First-principles data

crystal & symmetry & theory & result \\
\hline
C$_{19}$H$_{16}$BrOP & P2$_{1}$ & r²SCAN + SOC & VB spin splitting 0.00 meV; spin-splitting energy ΔE (CB) 0.00 meV \\
TlSbO$_{4}$ & Cmmm & r²SCAN + SOC & VB spin splitting 0.00 meV; k-linear spin-splitting coefficient of the valence band 0.00 eV Å; spin-splitting energy ΔE (CB) 0.00 meV; spin-splitting coefficient α for conduction electrons 0.00 eV Å \\